compound; case; theory; remark; shortest bond length between an Cl atom of the adsorbate and an Ir atom of the surface [Å]; shortest bond length between an Si atom of the adsorbate and an Ir atom of the surface [Å]; largest change in Si-Cl bond length on adsorption [Å]; largest change in Si-H bond length on adsorption [Å]
SiHCl3 adsorbed on bare Ir(111); coverage 0.98 per nm², intact; r2SCAN+rVV10; "partly dissociated, with a bond stretched by over 18%; at best metastable, as a reacted form is lower in r2SCAN+rVV10"; 2.42; 2.30; 0.397; 0.009